Calculated properties

[the RPA on a second structure type (on r²SCAN's orbitals)] lithium astatide (F-43m), type: rock salt: relative energy ΔE of the NaCl-type structure (RPA) = 1 meV/atom, absolute RPA energy difference from the rock-salt structure = 1 meV/atom
[the RPA on a second structure type (on r²SCAN's orbitals)] MnTe (F-43m), type: rock salt: relative energy ΔE of the NaCl-type structure (RPA) = 3 meV/atom